Computed values

Task: estimate the r2SCAN result for AgMgSc3 (Cmcm).
Answer: Bader partial charge averaged over Mg sites 0.01 e and Bader partial charge averaged over Ag sites -2.72 e

Q: What does r²SCAN+rVV10 give for LaSr2Se3 (C2/m)?
A: The Bader partial charge averaged over Sr sites is 1.44 e, the Bader partial charge averaged over La sites is 1.67 e and the Bader partial charge averaged over Se sites is -1.52 e.

Q: What does r²SCAN+U give for Ni2As2O7 (P1)?
A: The Bader partial charge averaged over Ni sites is 1.42 e, the Bader partial charge averaged over As sites is 2.86 e and the Bader partial charge averaged over O sites is -1.23 e.

Q: What does r²SCAN+rVV10 give for CdAcKSe3 (P2_1/m)?
A: The Bader partial charge averaged over K sites is 0.83 e, the Bader partial charge averaged over Cd sites is 0.68 e, the Bader partial charge averaged over Ac sites is 2.00 e and the Bader partial charge averaged over Se sites is -1.17 e.

Task: estimate the r²SCAN+rVV10 result for Rb2CsTeF (P4/mmm).
Answer: Bader partial charge averaged over Cs sites 0.76 e, Bader partial charge averaged over Rb sites 0.81 e, Bader partial charge averaged over Te sites -1.49 e and Bader partial charge averaged over F sites -0.88 e

Q: What does r2SCAN give for AlLa2NaS5 (Cmc2_1)?
A: The Bader partial charge averaged over Na sites is 0.85 e, the Bader partial charge averaged over La sites is 1.94 e, the Bader partial charge averaged over Al sites is 2.33 e and the Bader partial charge averaged over S sites is -1.41 e.

Task: estimate the r2SCAN result for Na5Zr2F13 (C2/m).
Answer: Bader partial charge averaged over Na sites 0.91 e, Bader partial charge averaged over Zr sites 2.87 e and Bader partial charge averaged over F sites -0.79 e

Task: estimate the r²SCAN+rVV10 result for Bi4GaCa2 (I4/mmm).
Answer: Bader partial charge averaged over Ca sites 1.38 e, Bader partial charge averaged over Ga sites -0.18 e and Bader partial charge averaged over Bi sites -0.65 e